Calculated properties

Compound, Case, Functional, Remark, E_TS − E(separated reactants) [eV], Energy barrier with respect to the adsorbed state [eV]
native copper oxide modeled as Cu2O(100) with 5.6 bridging OH nm⁻², "reaction Hf(NMe2)4 → Hf(NMe2)3* + NMe2* (Hf(NMe2)4 = tetrakis(dimethylamido)hafnium) at a full inhibitor layer of ethanol (bound by EtOH + OH* → C2H5O* + H2O; 5.6 per nm²), less one molecule per cell,, 1.43 nm² surface unit cell", optB88-vdW//r²SCAN+rVV10, not checked against measurements; an unconfirmed saddle, 1.31, 2.18